{"formula": "a-Al2O3 (7.2 OH/nm²)", "case": "N atom (in NH; bonded to H, and to O of the surface; accepting an H bond from O) of reacted atomic N (turned into NH (with H from the slab, on O)), at a coverage of 0.90/nm²", "xc": "HSE06 ΔSCF on r²SCAN+rVV10 geometries", "remark": "not checked against measurements; one small patch, and a learned potential made the glass; the surface is metastable, as it has a lower form; other products may be lower; less sure, as electrons probably drifted into a level that the hole pulls down; about the mean of a spin-split line", "XPS chemical shift of N 1s vs. N bonded to 3 H in NH3(g) [eV]": -0.08}